Computed values

TiTa5C4 [C2/m, No. 12]
functional: DFT-r2SCAN
bulk modulus K: 264 GPa

Pd4Al3Si [R3, No. 146], (10-11) surface plane
functional: DFT-r2SCAN
surface energy: 1.4 J m⁻²

MgIr2Si [Fm-3m, No. 225]
functional: DFT-r2SCAN
bulk modulus K: 238 GPa

BiSb3Te6 [R-3m, No. 166], Li at an interstitial site
functional: a hydrogen-like model (on r2SCAN+rVV10's band mass)
remark: a hydrogen-like estimate
donor energy level below the bottom of the conduction band: 0.00 eV
distance of the deepest charge transition level from the closer band edge: 0.00 eV